DFT results

Substitutional hydrogen on the oxygen site in bixbyite In$_2$O$_3$ (space group Ia$\bar{3}$, cubic) (N$_{defect}$ = 1e20 cm^-3, charge state +1, free-carrier scattering omitted) was studied in PBEsol (partly with r2SCAN force constants) + T-matrix and Boltzmann transport (remark: the same calculation in r2SCAN missed its lab check on dopants that give free carriers; the defect's scattering is probably a little low; rough, as an atom is too loosely held to be harmonic), where its lattice thermal conductivity at 300 K (free paths limited by boundaries to 20 nm) equals 3.22 W/(m K), its lattice thermal conductivity at 300 K (free paths limited by boundaries to 100 nm) equals 4.92 W/(m K) and its lattice thermal conductivity at 300 K (free paths limited by boundaries to 1000 nm) equals 7.79 W/(m K).

Within r2SCAN + T-matrix and Boltzmann transport, Sb on B's site in BN (space group F-43m) (charge +1, 1 unpaired electron, no free-carrier scattering, 1e20 defects/cm³) (remark: this method missed its lab check on dopants that give free carriers; leaves out scattering by the defect's spin or reorientation) is found to have a lattice thermal conductivity at 300 K (with only the defect's mass change) of 328 W/(m K).

Substitutional bismuth on the carbon site in beta-SiC (N$_{defect}$ = 1e20 cm^-3, charge state +1, free-carrier scattering omitted) was studied in PBEsol (partly with r2SCAN force constants) + T-matrix and Boltzmann transport (remark: the same calculation in r2SCAN missed its lab check on dopants that give free carriers; the defect's scattering is probably a little low), where its lattice thermal conductivity at 300 K (free paths limited by boundaries to 20 nm) equals 27.9 W/(m K), its lattice thermal conductivity at 300 K (free paths limited by boundaries to 100 nm) equals 59.1 W/(m K) and its lattice thermal conductivity at 300 K (free paths limited by boundaries to 1000 nm) equals 90.3 W/(m K).

Interstitial oxygen in diamond (C) (charge state q = 0) was studied in r2SCAN + T-matrix and Boltzmann transport (remark: this method missed its lab check; rough, as an atom is too loosely held to be harmonic), where its lattice thermal conductivity at 300 K (1e17 defects/cm³) equals 2330 W/(m K), its lattice thermal conductivity at 300 K (1e18 defects/cm³) equals 2270 W/(m K), its lattice thermal conductivity at 300 K (1e19 defects/cm³) equals 1860 W/(m K), its lattice thermal conductivity at 300 K (1e20 defects/cm³) equals 940 W/(m K) and its lattice thermal conductivity at 300 K (1e21 defects/cm³) equals 327 W/(m K).